Crystal  Space group  Method  Result
Mg2Ga2PN5  Cm  r2SCAN+rVV10  theoretical density 4.37 g cm⁻³; energy relative to competing phases 24 meV/atom; energy of cohesion 4.69 eV/atom
PrCuO3  Pnma  r2SCAN+U  theoretical density 6.69 g cm⁻³; energy relative to competing phases 48 meV/atom
Ca2GaSnN3  P21/c  r²SCAN  average volume per atom 14.9 Å³/atom
Cr5B  Pmmn  r²SCAN  formation enthalpy -0.12 eV/atom
BaMgSbF  P4/nmm  r²SCAN  magnetization M 0.00 μ_B/atom
Zr3N4  C2/m  r2SCAN, harmonic  minimum optical phonon frequency at q = 0 (r2SCAN, imaginary given as negative) 108 cm⁻¹; highest q = 0 phonon frequency from the analytic part of the r2SCAN dynamical matrix 737 cm⁻¹; r2SCAN minimum phonon frequency ω_min over cell-doubling modes (< 0 if imaginary) 67 cm⁻¹; r2SCAN imaginary soft-mode frequency (most negative value, 0 if none) 0 cm⁻¹; maximum phonon energy ħω_max (r²SCAN) 763 cm⁻¹; average phonon frequency (r2SCAN) 371 cm⁻¹
LiAg2VO4  Cc  r²SCAN  calculated energy band gap 1.83 eV
Th2HfO6  P-3m1  HSE06  calculated lowest direct bandgap 5.36 eV
CuCdO2  P4/mmm  r2SCAN+U  bulk elastic modulus 154 GPa
SiN2  Pa-3  r²SCAN  average volume per atom 7.3 Å³/atom
YVS3  C2/m  r2SCAN+rVV10  formation enthalpy -1.73 eV/atom
LaFe4Si2  I4/mmm  r²SCAN  theoretical density 6.82 g cm⁻³; energy relative to competing phases 224 meV/atom; energy of cohesion 4.73 eV/atom; density of states at the Fermi energy 0.37 per eV per atom
Co2V2O7  Fdd2  r2SCAN+U  bulk elastic modulus 84 GPa
NbRuWTe6  Pmn21  r2SCAN+rVV10  average volume per atom 26.0 Å³/atom
Cu2ZnAs2  C2  r2SCAN+rVV10  average volume per atom 18.2 Å³/atom
Ag6Au2Te3S  C2  r2SCAN+rVV10  average volume per atom 22.1 Å³/atom